PBEsol ΔSCF on r²SCAN+rVV10 geometries gives a surface Ta atom (bonded to 5 N, and to F of the adsorbate; 0.7 Å below the adsorbate-free surface's top heavy atom; one of 3 alike) beside reacted MoF6 (split into F5Mo (on N and Ta) and F (on Ta)) on clean, distorted cubic TaN(100) surface (surface coverage 0.65 nm⁻²) (remark: its lab check passed, but had no case like this; the thin slab distorts; the surface is metastable, as it has a lower form; the slab is probably too thin, so it may be 0.4 eV off; its calibration, in a metal, may not carry over; other products may be lower) a binding energy of the Ta 4f7/2 photoemission line (zero at the Fermi level, calibrated using one measured line) of 23.93 eV.
binary-encounter-Bethe (BEB) theory on Hartree-Fock orbitals with an ωB97M-V threshold gives gaseous MoCpCl(CO) (name: carbonylchloro(cyclopentadienyl)molybdenum) (remark: not checked against measurements; Hartree-Fock's electronic state may differ from DFT's) an electron-impact total ionization cross section (TICS) at 8 eV of 0.0750 Å², an electron-impact total ionization cross section (TICS) at 10 eV of 0.411 Å², an electron-impact total ionization cross section (TICS) at 12 eV of 1.33 Å², an electron-impact total ionization cross section (TICS) at 15 eV of 3.48 Å², an electron-impact total ionization cross section (TICS) at 20 eV of 7.59 Å² and an electron-impact total ionization cross section (TICS) at 30 eV of 13.9 Å².
r²SCAN gives a Be-for-Ti substitution in C54 TiSi2 [Fddd, no. 70] (remark: not checked against measurements) a minimum principal component of the elastic dipole tensor (positive = expansive) of -6.5 eV, a second-largest principal component of the elastic dipole tensor (positive if the defect expands the lattice) of -1.3 eV and an elastic dipole tensor, max. principal value (> 0 for expansion) of 1.0 eV.
PBEsol on rescaled r²SCAN geometries (VASP) gives P on Si's site at the quadruple Shockley stacking fault (4,4) on (0001) in SiC [P63mc] (4H polytype, Zhdanov numbers counted towards the Si face, charge +1) (remark: not checked against measurements; uncertain by about 0.01 eV from the potential step across the fault) an energy change on moving the guest from a bulk cubic site on its lower-energy side of the polar fault to the site nearest the fault plane (negative if bound) of 0.171 eV and an energy change on moving the guest from a bulk cubic site on its lower-energy side of the polar fault to the lowest-energy site near the fault (negative if bound) of 0.098 eV.
r²SCAN-D4//PBE0-D3(BJ) gives the gas-phase reaction WI6 → WI5 + I a bond dissociation enthalpy (BDE) at 298 K of 77.4 kJ mol⁻¹.
ωB97M-V//ωB97X-D3(BJ) gives the gas-phase dissociative electron attachment e⁻ + IrCp(CNMe) → IrCp⁻ + CNMe (CNMe: methyl isocyanide) (remark: not checked against measurements; a ground state's spin is unsure) a 0 K thermochemical threshold energy of 1.70 eV.
PBE0-D3(BJ)/SMD//B3LYP-D4 gives the aqueous cleavage of the As-O bond of As(OH)2-OAs(OH)2 (a cluster model of the native oxide of a III-V compound of As) by HCl (3 additional explicit water molecules, 1 M preassociated etchant, direct pathway without adduct formation) (remark: this method missed its lab check; the change with temperature is unreliable) a log10 k (Eyring, per bond, k in s⁻¹, 80 °C, 1 M preassociated etchant) of 4.9.
HSE06 predicts that an As-for-Zr substitution in m-ZrO2 (charge -2, spin 1/2, about C1 symmetry, nucleus: O with 3 Zr at 2.05 to 2.16 Å, 2.42 Å from the atom with the most spin) (remark: this charge is never the stable one; the sign means little, as η is near 1) has a nuclear quadrupole coupling constant of ¹⁷O of 0.72 MHz and a quadrupolar asymmetry parameter ηQ of 0.96.
r²SCAN on r²SCAN+rVV10 geometries gives a surface Al atom (bonded to 6 Ru and 3 Al, and to Cl of the adsorbate; level with the adsorbate-free surface's top heavy atom) beside reacted AlCl3 (split into AlCl2 (on Ru) and Cl (on Al and Ru)) on bare RuAl(110) surface (surface coverage 1.00 nm⁻²) (remark: other products may be lower) a ground-state partial charge on Al from Bader analysis of 1.93 e and a Bader charge of Al with the core hole (hole charge included) of 0.54 e.
r²SCAN+rVV10 predicts that the band of the O-H stretch of OH bonded to Si (3 modes per cell) at the reacting site before the step O-H* + HfCl4 → O-HfCl3* + HCl on α-cristobalite SiO2(101) slab bearing 4.9 single silanols (≡Si-OH) per square nanometer of surface (lateral cell size 1.6 nm²) (remark: not checked against measurements) has an out-of-plane IR intensity per cell of 13 km/mol.
r²SCAN gives Ru diffusion via vacancies in hexagonal AlV2C [P6_3/mmc, no. 194] (substituting for Al, as a complex with a vacant Al site) a Ru magnetic moment in the lowest-energy configuration of 0.0 μ_B, a ΔV_rel (ground state) of -1.1 Å³, a nearest ruthenium-vanadium separation in the lowest-energy state of 2.71 Å and a nearest ruthenium-aluminum separation in the lowest-energy state of 2.80 Å.
PBEsol gives Mn substituting for Al at the (211) twin boundary in θ-CuAl2 (2.71 solute atoms per nm²) (remark: may include another fault beside the boundary) a Mn impurity moment of 3.14 μ_B.